Computed values

An O atom (of a hydroxyl; neighbours Ga at 2.11 Å (which has 5 O), Zn at 2.11 Å (6 O), In at 2.19 Å (5 O); H at 0.969 Å; 0.97 Å from the defect) at interstitial H (charge +1; as a hydroxyl; nearest metals Ga at 2.6 Å, In at 2.6 Å, Zn at 2.6 Å, Zn at 2.9 Å and Ga at 3.2 Å) in amorphous form of InGaZnO4 (convolved with a 1 eV broadening function, energies calibrated on the observed peak of ZnO) was studied in LAK with a full core hole on r2SCAN geometries (remark: not checked against measurements; a learned potential made the glass; includes a lasting rearrangement of the glass), where its cross section at the 1st of 2 maxima in the O K-edge NEXAFS spectrum equals 1.76 Mb and its peak absorption cross section at the oxygen K edge (2nd peak out of 2) equals 0.73 Mb.